Computed values

## MoW2Ta3 (No. 65)
rev-vdW-DF2 results
remark: doubtful: it includes the strain energy of another functional's geometry
formation energy: -0.1 eV per atom

## K2PdCd2Cl8 (C2/m)
PBEsol results
formation energy: -1.3 eV per atom

## CdLiBO3 (No. 2)
GAM results
remark: doubtful: it includes the strain energy of another functional's geometry
formation energy: -1.7 eV per atom

## AgPt (No. 164)
PBEsol results
formation energy: 0.0 eV per atom

## Ni2PdB (No. 63)
r2SCAN results
formation energy: -0.2 eV per atom

## Li2SiF6 (P321)
SevenNet-l3i5+D3(BJ) (machine-learned potential) results
formation energy: -3.2 eV per atom
observed: formation enthalpy = -2880 kJ/mol (298.15 K)

## ordered PtS0.5Te1.5 (No. 12)
r²SCAN-L results
remark: doubtful: it includes the strain energy of another functional's geometry
formation energy: -0.3 eV per atom

## ordered Ba0.5Sr0.25Ca0.25 (No. 99)
HSE06 results
remark: doubtful: it includes the strain energy of another functional's geometry
formation energy: 0.0 eV per atom

## In4RbI5 (No. 87)
PBEsol results
formation energy: -0.8 eV per atom

## Mg3CaC6 (No. 6)
HSE06 results
formation energy: 0.1 eV per atom

## PtCo5RhIrRu2 (No. 8)
TM results
remark: doubtful: it includes the strain energy of another functional's geometry
formation energy: 0.1 eV per atom

## ZnMg3Cd2S6 (No. 6)
PBEsol results
formation energy: -1.0 eV per atom